{"compound": "rearranged, initially bare m-ZrO2(001) slab with O replaced at an areal density of 0.9 nm⁻² by 2 Cl per O", "system": "A = 1.07 nm² per surface cell", "method": "r2SCAN+rVV10", "ΔE_vac vs. the unmodified surface (referenced to the potential deep in the slab) [eV]": 0.31}
{"compound": "single Co impurity atom in low-density glassy SiO2", "system": "for q = 0, averaged over cells with only the lowest-energy site of each counted", "method": "DD-PBE0 on r2SCAN geometries", "remark": "not checked against measurements; the glass is a bond-switching model", "incorporation energy relative to an isolated Co atom [eV]": 0.87}
{"compound": "single W adatom on C-covered Cu(100) (θ_C = 0.25 ML)", "method": "GGA-PBEsol", "remark": "not checked against measurements; a lower site may have been missed; the adatom is metastable, as it's lower once it enters or rearranges the surface; functionals disagree on its spin; the added element's arrangement is assumed", "Ea for hopping along the fast-diffusion direction [eV]": 0.586}
{"compound": "hexagonal GaN", "system": "Li–Cd complex (Li_i–Cd_Ga), charge +1, spin 1/2, about Cs symmetry, nucleus: Ga with 4 N at 1.94 Å, 1.94 Å from the atom with the most spin, mean of 2 alike", "method": "r2SCAN on HSE06 geometries", "remark": "the isotropic part lacks core polarization; in a test radical the isotropic part was over 25% off the all-electron value", "Fermi contact term for ⁶⁹Ga [MHz]": -71.1, "⁶⁹Ga anisotropic hyperfine parameter b (A∥ = a + 2b) [MHz]": 2.20}
{"compound": "first intermediate (IM1) of the aqueous Si(OH)2F-OSiH3 + HF reaction (Si–O cleavage, SiO2 cluster model)", "system": "4 further explicit waters, etchant at 1 mol/L, associative path; at this point: adduct", "method": "B3LYP-D4/C-PCM", "Si–O_LG distance (LG: leaving group) [angstrom]": 1.662}
{"compound": "paratellurite (TeO2)", "system": "Te-site Li", "method": "r²SCAN", "shortest Li–O separation, defect charge -1 [angstrom]": 1.89, "Δr(Li) from the lattice site, q = -1 [angstrom]": 0.33, "shortest Li–O separation, defect charge -3 [angstrom]": 1.91, "Δr(Li) from the lattice site, q = -3 [angstrom]": 0.33}
{"compound": "bixbyite In2O3", "space_group": "#206", "system": "H–C complex (H_i–C_O), net magnetization 1 μB (q = +2), 0 μB (q = +1)", "method": "r²SCAN", "remark": "it has rearranged away from the named sites; one charge is never the lowest (negative U); from an extrapolated curve; such values missed their lab check", "E_rel (q = +1, from the q = +2 geometry) [eV]": 0.79, "HR factor, q = +1, starting at the q = +2 geometry": 23}
{"compound": "amorphous ternary oxide containing indium and zinc in a mole ratio of 1 to 5", "system": "O atom (bonded to 4 Zn; 2.66 Å from the defect) at interstitial H (charge +1; as a hydroxyl; nearest metals Zn at 2.4 Å, Zn at 2.4 Å, Zn at 2.5 Å, In at 2.7 Å and Zn at 2.7 Å)", "method": "HSE06 on r2SCAN geometries", "remark": "such values missed their lab check; a learned potential made the glass", "¹⁷O quadrupolar coupling constant C_Q [MHz]": 2.62}
{"compound": "an O vacancy with added N near the interface of amorphous SiO2 on β-Ga2O3(-201)", "system": "1.0 Å into the β-Ga2O3 from interface 1", "method": "HSE", "remark": "one site in one model; includes a wider rearrangement of the stack; not checked against measurements", "detachment energy of nitrogen as a free atom, with the charge state staying at +2 [eV]": 1.74, "detachment energy of nitrogen as a free atom, with the charge state staying at +1 [eV]": 3.90}
{"compound": "SF6 adsorbed on bare Al(111)", "system": "coverage 0.91 per nm², intact", "method": "rev-vdW-DF2", "remark": "the same calculation in r2SCAN+rVV10 missed its lab check; at best metastable, as a reacted form is lower in r2SCAN+rVV10", "adsorption energy, negative when adsorption is favourable [eV]": -0.21}
{"compound": "a 6-atom Cu cluster on Si(111), with one H on each top Si atom", "system": "lowest form found, unreacted with the surface", "method": "rev-vdW-DF2", "remark": "the same calculation in r2SCAN+rVV10 missed its lab check; an atom lies within the surface; includes the cost of raising sunken adatoms to the surface; includes a change of depth between the clusters; a larger cell may hold a lower, longer shape; rests on an intact structure that is metastable against reacting with the surface", "detachment energy of one atom to an isolated adatom [eV]": 1.48}
{"compound": "reaction Ni(CH3CH(CH3)NCHCHNC(CH3)CH3)(iPr-dad)* → Ni(iPr-dad)* + CH3CH(CH3)NCHCHNC(CH3)CH3* on Ni/Si-terminated NiSi(010) (axes b < a < c)", "system": "iPr-dad: 1,4-diisopropyl-1,4-diazabutadiene", "method": "r2SCAN+rVV10//rev-vdW-DF2", "remark": "this method puts whole depositions too far uphill; the surface itself rearranges", "reaction energy relative to isolated adsorbed species, without coadsorbate interactions [eV]": -2.13}